Computed values

LAK on r2SCAN geometries run on indium gallium oxide (amorphous, 1 In per 2 Ga), H atom (neighbours Ga at 1.58 Å (which has 4 O); nearest O at 2.64 and 2.66 Å) at an O vacancy holding one H (charge +1; as H on metal; the missing O was bonded to 3 Ga; nearest metals Ga at 1.9 Å, Ga at 2.3 Å, Ga at 2.7 Å, Ga at 2.9 Å and Ga at 2.9 Å) (remark: such values missed their lab check, which had only other elements; a learned potential made the glass) finished: quadrupole coupling C_Q of ²H = 0.075 MHz, field-gradient asymmetry η = 0.10
r²SCAN run on indium gallium oxide (amorphous, 1 In per 1 Ga), H atom (of a hydroxyl; nearest O at 0.982 and 1.77 Å; its O has Ga at 2.01 Å (which has 5 O), In at 2.13 Å (5 O), In at 2.44 Å (6 O)) at interstitial H (charge -1; as a hydroxyl; nearest metals Ga at 2.3 Å, Ga at 2.5 Å, In at 2.6 Å, Ga at 2.6 Å and In at 2.9 Å) (remark: such values missed their lab check, which had only other elements; a learned potential made the glass; metals trap two of the electrons, and in HSE06 such forms are almost never as stable as charge +1; includes a lasting rearrangement of the glass) finished: quadrupole coupling C_Q of ²H = 0.229 MHz, field-gradient asymmetry η = 0.06